Computed values

Within RPBE, Ga diffusion along the [1-210] symmetric tilt boundary with a (10-12) boundary plane in hcp Ru (remark: the same calculation in r2SCAN missed its lab check) is found to have a Ga–V pair migration energy along [1-210] (Ru sites) of 2.05 eV, a Ga–V pair migration energy along [10-1-1] (Ru sites) of 2.43 eV and a barrier to gallium migration by an interstitial or interstitialcy mechanism along [1-210] of 0.71 eV.